First-principles data

amorphous phase of In-Ga-Zn-O with 3:2:1 cation stoichiometry, O atom (bonded to 2 In and 1 Ga; 3.14 Å from the defect) at an O vacancy with one H 2.8 Å away (charge -1; as H on metal; the missing O was bonded to 4 In; the metals nearest to the vacant site are In at 1.7 Å, In at 2.0 Å, In at 2.2 Å, In at 2.4 Å and Ga at 3.4 Å) by LAK on r²SCAN geometries (remark: such values missed their lab check; a learned potential made the glass; it may ionize in a larger cell; metals trap two of the electrons, and in HSE06 such forms are almost never as stable as charge +1) → quadrupole coupling C_Q of ¹⁷O 4.43 MHz
amorphous phase of In-Ga-Zn-O with 3:1:1 cation stoichiometry, O atom (bonded to 3 In and 1 Zn; 3.24 Å from the defect) at an O vacancy with one H 3.9 Å away (charge +1; as H on metal; the missing O was bonded to 1 In and 3 Zn; the metals nearest to the vacant site are Zn at 2.0 Å, Zn at 2.1 Å, Zn at 2.4 Å, In at 2.5 Å and In at 3.0 Å) by r²SCAN (remark: such values missed their lab check; a learned potential made the glass) → quadrupole coupling C_Q of ¹⁷O -2.06 MHz, field-gradient asymmetry η 0.31
amorphous ternary oxide containing indium and zinc in a mole ratio of 2 to 1, O atom (bonded to 2 In and 2 Zn at 1.95 to 2.44 Å), quenched structure 8, no defects by HSE06 on r²SCAN geometries (remark: such values missed their lab check; a learned potential made the glass) → quadrupole coupling C_Q of ¹⁷O 2.08 MHz
amorphous ternary oxide containing gallium and zinc in a mole ratio of 2 to 1, O atom (bonded to 2 Ga and 1 Zn; 3.18 Å from the defect) at interstitial H (charge -1; as H on metal; nearest metals Zn at 1.7 Å, Ga at 1.7 Å, Ga at 2.8 Å, Ga at 3.0 Å and Ga at 3.4 Å) by r²SCAN (remark: such values missed their lab check; a learned potential made the glass; usually not the lowest form at this charge) → quadrupole coupling C_Q of ¹⁷O 5.30 MHz, field-gradient asymmetry η 0.30
amorphous In-Ga oxide (In:Ga = 1:2), O atom (bonded to 2 In and 2 Ga at 1.90 to 2.36 Å), defect-free, quenched sample 6 by r²SCAN (remark: such values missed their lab check; a learned potential made the glass) → quadrupole coupling C_Q of ¹⁷O 2.01 MHz, field-gradient asymmetry η 0.36
amorphous ternary oxide containing indium and zinc in a mole ratio of 1 to 5, O atom (bonded to 4 Zn; 2.86 Å from the defect) at an O vacancy holding one H (charge +1; as H on metal; the missing O was bonded to 4 Zn; nearest metals Zn at 1.9 Å, Zn at 2.0 Å, Zn at 2.0 Å, Zn at 2.6 Å and In at 3.0 Å) by HSE06 on r²SCAN geometries (remark: such values missed their lab check; a learned potential made the glass) → quadrupole coupling C_Q of ¹⁷O 4.14 MHz
amorphous ternary oxide containing gallium and zinc in a mole ratio of 1 to 5, O atom (bonded to 3 Zn at 1.82 to 1.91 Å), quenched structure 7, no defects by r²SCAN (remark: such values missed their lab check; a learned potential made the glass) → quadrupole coupling C_Q of ¹⁷O 4.46 MHz, field-gradient asymmetry η 0.35
amorphous phase of In-Ga-Zn-O with 1:4:1 cation stoichiometry, O atom (bonded to 1 In, 2 Ga and 1 Zn at 1.84 to 2.23 Å), quenched structure 4, no defects by HSE06 on r²SCAN geometries (remark: such values missed their lab check; a learned potential made the glass) → quadrupole coupling C_Q of ¹⁷O 2.52 MHz